| formula | space group | case | theory | shortest distance between the two Sc atoms [Å] |
|---|---|---|---|---|
| Ta4ScV7 | P2/m | far pair | r2SCAN meta-GGA | 4.951 |